Compound & Symmetry & System & Theory & Remark & Formation energy per atom [eV atom⁻¹] \\
\hline
ordered Sr0.75Ca0.25Ag2Al2 & I4mm & - & HSE06 hybrid DFT & - & -0.22 \\
La2OSe2 & Cmc2_1 & - & optPBE-vdW & doubtful: it includes the strain energy of another functional's geometry & -2.65 \\
NiCu3Al3 & R3m & - & DFT-LDA & doubtful: it includes the strain energy of another functional's geometry & -0.19 \\
Ta4AlB10 & P6/mmm & - & r2SCAN meta-GGA & - & -0.55 \\
Ag4CuIn3 & P3m1 & - & HSE06 hybrid DFT & doubtful: it includes the strain energy of another functional's geometry & 0.04 \\
Nb3SiN & Cmcm & - & DFT (PBEsol) & - & -0.96 \\
BaRh2Zn & R-3m & - & TM & doubtful: it includes the strain energy of another functional's geometry & -0.17 \\
Pb5Sn3S4Se4 & Pmm2 & - & optPBE-vdW & - & -0.59 \\
ordered Cd0.5Hg0.5S0.5Se0.25Te0.25 & Amm2 & - & r2SCAN meta-GGA & - & -0.44 \\
Zr2TaC2N & P3m1 & - & SevenNet-0 (machine-learned potential) & - & -1.05 \\
Sc8FeRu3Pd4 & I4/mmm & - & TM & doubtful: it includes the strain energy of another functional's geometry & -0.67 \\
ordered Zn0.75Cd0.25Se0.125Te0.875 & Pmm2 & - & DFT (PBEsol) & - & -0.39 \\
YSc3CNS2 & C2/m & - & HSE06 hybrid DFT & - & -1.76 \\
ordered Cu2Hf0.5Zr0.5Se3 & Pm & - & r2SCAN+D3(BJ) & - & -0.82 \\
SrMgAu & Pnma & - & SevenNet-0 (machine-learned potential) & - & -0.61 \\
Mo5Ag2 & I4/mmm & - & r2SCAN meta-GGA & - & 0.31 \\
Ca3PClBr2 & P4/mmm & - & r2SCAN-L & - & -2.09 \\
BaSr2Mg2In2 & R-3m & - & r2SCAN-L & doubtful: it includes the strain energy of another functional's geometry & -0.32 \\
CaNi2Pd2Ga6 & Amm2 & - & r2SCAN+rVV10 & doubtful: it includes the strain energy of another functional's geometry & -0.52 \\
V2MoPd & P4/mmm & - & PET-OMAD-S (machine-learned potential) & - & -0.15 \\
PdSiS3 & C2/m & - & r2SCAN+rVV10 & - & -0.69 \\
Mg4Sn3 & Immm & - & DFT-LDA & doubtful: it includes the strain energy of another functional's geometry & -0.15 \\
AlB2N3 & P6_3/mcm & - & DFT-LDA & doubtful: it includes the strain energy of another functional's geometry & -1.27 \\
Nb3ReSe8 & Cm & - & r2SCAN+D3(BJ) & - & -0.88 \\
Ag2Cu3 & P4/mmm & - & MS1 & doubtful: it includes the strain energy of another functional's geometry & 0.06 \\
RuCoAg2 & P-3m1 & - & DFT (PBEsol) & - & 0.42 \\
Li2RuSnO6 & Pnn2 & - & HSE06 hybrid DFT & doubtful: it includes the strain energy of another functional's geometry & -1.36 \\
La2Ni2Ga & P4/mbm & - & r2SCAN+rVV10 & - & -0.41 \\
PbBi2Po4 & R-3m & ultrathin sheet, thickness 1 layer & DFT-LDA & - & -0.09 \\
NbMnRuIr & F-43m & - & vdW-DF & doubtful: it includes the strain energy of another functional's geometry & -0.31 \\
Nb4W3C3N4 & P3m1 & - & DFT (PBEsol) & - & -0.74 \\
KHfO3 & C2/m & - & r2SCAN meta-GGA & - & -2.76 \\